First-principles data

In3AlP4 (P-43m), (210) face, P-terminated, with InAl beneath, from the bulk band edges
functional: HSE
electron affinity: 3.43 eV

Be2SnSiP4 (I-4), (110) surface, ending in BeSnP2 over P, from the bulk band edges
functional: HSE
electron affinity: 3.99 eV

Ba4B2ON4 (Cmce), (100) face, Ba-terminated, with BN2 beneath, from the bulk band edges
functional: r²SCAN
electron affinity: -0.18 eV

Sr2ZrSnO6 (Fm-3m), (210) surface, ending in half a plane of Sr2O2 over ZrSnO4, from the bulk band edges
functional: HSE
electron affinity: -0.26 eV

alpha-Al2O3 (R-3c), (01-12) surface, ending in O over Al, from the bulk band edges
functional: HSE
electron affinity: -0.10 eV
observed: Al2O3 (phase not stated): electron affinity = 1.92 eV

Ni(BF4)F (C2/c), (010) face, terminated by 2 F, with B beneath, from the bulk band edges
functional: HSE
electron affinity: 3.94 eV

ZnBeSe2 (Pmc21), (100) face, BeSe-terminated, with ZnSe beneath, from the bulk band edges
functional: r²SCAN
electron affinity: 3.01 eV

Cu2GaAlSe2S2 (C2), (11-1) face, Cu-terminated, with Se beneath, from the bulk band edges
functional: HSE
electron affinity: 3.53 eV

Zn5TeSe4 (I-4m2), (100) face, Zn5TeSe4-terminated, with Zn5TeSe4 beneath, from the bulk band edges
functional: HSE
electron affinity: 3.82 eV

beta-HfMo2O8 (C2/c), (001) surface, ending in O over O and O, from the bulk band edges
functional: HSE
electron affinity: 4.83 eV

BaCoO2 (P3121), (10-10) face, CoO-terminated, with Ba beneath, from the bulk band edges
functional: r2SCAN+U
electron affinity: 1.51 eV

Ba2ErCl7 (P21/c), (001) face, Cl-terminated, with Ba, Cl and Cl beneath, from the bulk band edges
functional: HSE
remark: 4f levels left out
electron affinity: 1.19 eV

BiCu2O4 (I41/a), (211) face, O-terminated, with BiO beneath, from the bulk band edges
functional: HSE
electron affinity: 5.06 eV

Ca2P2Se6 (P21/c), (010) face, Se-terminated, with Se and CaP beneath, from the bulk band edges
functional: HSE
electron affinity: 3.32 eV

SeS (Fddd), (133) face, SeS-terminated, with SeS and SeS beneath, from the bulk band edges
functional: HSE
electron affinity: 3.56 eV

C6H12N2O6P2Zn2 (P21/c), (001) face, Zn-terminated, with O beneath, from the bulk band edges
functional: r2SCAN+rVV10
electron affinity: 1.59 eV

Ca6GaN5 (P63/mcm), (0001) face, terminated by half a plane of Ca, with GaN3 beneath, from the bulk band edges
functional: r²SCAN
remark: The ionisation energy lies outside the usual range, so it may be wrong
electron affinity: 0.62 eV

HfSe2S (P21/m), (100) face, Se-terminated, with Hf beneath, from the bulk band edges
functional: HSE
electron affinity: 4.59 eV

DySBr (Pmmn), (013) face, Br-terminated, with Dy, Br, 2 S, Dy and Br beneath, from the bulk band edges
functional: HSE
remark: 4f levels left out
electron affinity: 3.56 eV

AgCoPO4 (P-1), (011) surface, ending in 2 O over AgCoP, from the bulk band edges
functional: HSE
electron affinity: 3.99 eV

Sc2Si9B36C (Cm), (20-1) face, terminated by half a plane of Sc, with Si3B3C beneath, from the bulk band edges
functional: r²SCAN
electron affinity: 4.31 eV

Sr4AlTaO8 (Cmmm), (101) face, Sr4AlTaO8-terminated, with Sr4AlTaO8 beneath, from the bulk band edges
functional: r²SCAN
electron affinity: 0.58 eV

Sr4Ga(CN2)N3 (P21/c), (001) face, terminated by half a plane of Sr, with half a plane of Sr, N, 2 N, Sr, SrGaCN, N, N, SrGaCN, Sr, 2 N, N and 2 Sr beneath, from the bulk band edges
functional: HSE
electron affinity: 0.00 eV

BaF3 (Pmmn), (010) face, F-terminated, with BaF beneath, from the bulk band edges
functional: r²SCAN
electron affinity: 6.25 eV